DFT results

rev-vdW-DF2 gives the (0 0 1) surface plane of palladium diselenide (PdSe2) (Pa-3) (6.3 Å thin film) a density of states N(E) averaged over approximately EF ± 0.2 eV of 0.248 states/eV per atom.